Simulation summary

one K atom on free-standing pristine monolayer 1T-SnS2
functional: rev-vdW-DF2 on r²SCAN+rVV10 geometries
remark: the same calculation in r2SCAN+rVV10 missed its lab check; may not be converged
energy relative to the free atom (at the transition state for passing through): 1.85 eV